With HSE06 on r²SCAN geometries, we obtain for an O atom (bonded to 1 Ga and 3 Zn; 2.73 Å from the defect) at an O vacancy (charge +2; the missing O was bonded to 1 In, 1 Ga and 2 Zn; nearest metals In at 2.2 Å, Zn at 2.3 Å, Ga at 2.5 Å, Zn at 2.6 Å and In at 3.6 Å) in amorphous In-Ga-Zn oxide (In:Ga:Zn = 3:2:1) (remark: such values missed their lab check; a learned potential made the glass; includes a lasting rearrangement of the glass) a ¹⁷O NMR quadrupolar coupling parameter C_Q of 2.87 MHz. With r2SCAN, we obtain for an O atom (bonded to 4 In; 3.90 Å from the defect) at an O vacancy (charge +2; the missing O was bonded to 3 In; nearest metals In at 2.1 Å, In at 2.1 Å, In at 2.7 Å, Zn at 3.0 Å and In at 3.8 Å) in amorphous In-Zn oxide (In:Zn = 5:1) (remark: such values missed their lab check; a learned potential made the glass) a ¹⁷O NMR quadrupolar coupling parameter C_Q of 2.33 MHz and an EFG asymmetry parameter η of 0.83. With r2SCAN, we obtain for an O atom (bonded to 3 Ga at 1.84 to 2.04 Å) in amorphous Ga2O3 (defect-free, quenched sample 8) (remark: such values missed their lab check; a learned potential made the glass) a ¹⁷O NMR quadrupolar coupling parameter C_Q of 5.56 MHz and an EFG asymmetry parameter η of 0.28. With HSE06 on r²SCAN geometries, we obtain for an O atom (bonded to 3 Zn; 3.30 Å from the defect) at an O vacancy holding two H (charge +2; as one H on metal and a hydroxyl; the missing O was bonded to 1 Ga and 2 Zn; nearest metals Ga at 1.7 Å, Zn at 2.1 Å, Zn at 2.1 Å, Zn at 2.9 Å and Zn at 3.8 Å) in amorphous gallium zinc oxide with an atomic Ga:Zn ratio of 1:1 (remark: such values missed their lab check; a learned potential made the glass) a ¹⁷O NMR quadrupolar coupling parameter C_Q of 5.82 MHz. With r2SCAN, we obtain for an O atom (bonded to 3 In at 2.11 to 2.19 Å) (the higher in coupling of 2 such) in amorphous In2O3 (defect-free, quenched sample 7) (remark: such values missed their lab check; a learned potential made the glass) a ¹⁷O NMR quadrupolar coupling parameter C_Q of 4.69 MHz and an EFG asymmetry parameter η of 0.25. Calculations on an O atom (bonded to 2 In and 2 Zn; 2.44 Å from the defect) at an O vacancy (charge +2; the missing O was bonded to 1 In and 3 Zn; nearest metals Zn at 2.3 Å, In at 2.4 Å, Zn at 2.8 Å, Zn at 2.9 Å and Zn at 3.0 Å) in amorphous indium zinc oxide with an atomic In:Zn ratio of 1:2 with HSE06 on r²SCAN geometries (remark: such values missed their lab check; a learned potential made the glass) yield a ¹⁷O NMR quadrupolar coupling parameter C_Q of -4.84 MHz. With r2SCAN, we obtain for an O atom (bonded to 4 Zn; 3.82 Å from the defect) at an O vacancy (charge 0; the missing O was bonded to 2 Ga and 1 Zn; nearest metals Zn at 1.5 Å, Ga at 1.8 Å, Ga at 2.1 Å, Zn at 3.1 Å and Zn at 3.3 Å) in amorphous In-Ga-Zn oxide (In:Ga:Zn = 1:1:2) (remark: such values missed their lab check; a learned potential made the glass; includes a lasting rearrangement of the glass) a ¹⁷O NMR quadrupolar coupling parameter C_Q of -2.69 MHz and an EFG asymmetry parameter η of 0.67. With HSE06 on r²SCAN geometries, we obtain for an O atom (neighbours Zn at 2.04 Å (which has 5 O), In at 2.10 Å (5 O), In at 2.18 Å (5 O), In at 2.28 Å (5 O); 2.36 Å from the defect) at an O vacancy (charge +2; the missing O was bonded to 4 In; nearest metals In at 2.3 Å, In at 2.4 Å, In at 2.5 Å, In at 2.6 Å and Ga at 3.5 Å) in amorphous multicomponent oxide with In, Ga and Zn cations in a mole ratio of 3:1:2 (remark: such values missed their lab check; a learned potential made the glass) a ¹⁷O NMR quadrupolar coupling parameter C_Q of 4.03 MHz and an EFG asymmetry parameter η of 0.50. Calculations on an O atom (bonded to 2 Ga and 1 Zn at 1.84 to 1.97 Å) in amorphous multicomponent oxide with In, Ga and Zn cations in a mole ratio of 1:2:1 (pristine structure from quench run 6) with r2SCAN (remark: such values missed their lab check; a learned potential made the glass) yield a ¹⁷O NMR quadrupolar coupling parameter C_Q of 5.08 MHz and an EFG asymmetry parameter η of 0.46. With LAK on r²SCAN geometries, we obtain for an O atom (bonded to 1 In and 3 Zn; 3.11 Å from the defect) at an O vacancy (charge +2; the missing O was bonded to 2 In and 2 Zn; nearest metals In at 2.1 Å, Zn at 2.2 Å, In at 2.6 Å, Zn at 2.8 Å and In at 3.4 Å) in amorphous multicomponent oxide with In, Ga and Zn cations in a mole ratio of 5:1:3 (remark: such values missed their lab check; a learned potential made the glass) a ¹⁷O NMR quadrupolar coupling parameter C_Q of 2.32 MHz. Calculations on an O atom (bonded to 4 Zn at 1.80 to 2.25 Å) in amorphous gallium zinc oxide with an atomic Ga:Zn ratio of 1:5 (pristine structure from quench run 3) with HSE06 on r²SCAN geometries (remark: such values missed their lab check; a learned potential made the glass; the sign means little, as η is near 1) yield a ¹⁷O NMR quadrupolar coupling parameter C_Q of 2.63 MHz. With r2SCAN, we obtain for an O atom (bonded to 1 In and 3 Zn at 1.92 to 2.30 Å) in amorphous multicomponent oxide with In, Ga and Zn cations in a mole ratio of 1:1:4 (pristine structure from quench run 5) (remark: such values missed their lab check; a learned potential made the glass) a ¹⁷O NMR quadrupolar coupling parameter C_Q of -2.03 MHz and an EFG asymmetry parameter η of 0.41. With HSE06 on r²SCAN geometries, we obtain for an O atom (bonded to 2 Ga and 1 Zn; 2.89 Å from the defect) at an O vacancy holding one H (charge +1; as H on metal; the missing O was bonded to 2 Ga and 2 Zn; nearest metals Ga at 2.2 Å, Zn at 2.4 Å, Ga at 2.4 Å, Zn at 2.6 Å and Ga at 3.5 Å) in amorphous gallium zinc oxide with an atomic Ga:Zn ratio of 2:1 (remark: such values missed their lab check; a learned potential made the glass) a ¹⁷O NMR quadrupolar coupling parameter C_Q of 4.32 MHz. With LAK on r²SCAN geometries, we obtain for an O atom (bonded to 1 In and 3 Ga; 3.70 Å from the defect) at interstitial H (charge -1; as H on metal; nearest metals Ga at 1.5 Å, Ga at 2.6 Å, Ga at 2.6 Å, In at 2.9 Å and Zn at 3.2 Å) in amorphous multicomponent oxide with In, Ga and Zn cations in a mole ratio of 1:4:1 (remark: such values missed their lab check; a learned potential made the glass; usually not the lowest form at this charge; includes a lasting rearrangement of the glass) a ¹⁷O NMR quadrupolar coupling parameter C_Q of -2.44 MHz. Calculations on an O atom (bonded to 2 Ga and 1 Zn; 1.85 Å from the defect) at interstitial H (charge +1; as a hydroxyl; nearest metals Zn at 2.4 Å, Zn at 2.4 Å, Zn at 2.5 Å, In at 2.8 Å and Ga at 2.8 Å) in amorphous multicomponent oxide with In, Ga and Zn cations in a mole ratio of 1:3:6 with r2SCAN (remark: such values missed their lab check; a learned potential made the glass; includes a lasting rearrangement of the glass) yield a ¹⁷O NMR quadrupolar coupling parameter C_Q of 3.74 MHz and an EFG asymmetry parameter η of 0.49. Calculations on an O atom (bonded to 3 Ga; 3.81 Å from the defect) at interstitial H (charge +1; as a hydroxyl; nearest metals Ga at 2.5 Å, Ga at 2.6 Å, In at 2.8 Å, Ga at 2.8 Å and Ga at 2.8 Å) in amorphous indium gallium oxide with an atomic In:Ga ratio of 1:5 with LAK on r²SCAN geometries (remark: such values missed their lab check; a learned potential made the glass; includes a lasting rearrangement of the glass) yield a ¹⁷O NMR quadrupolar coupling parameter C_Q of 4.71 MHz.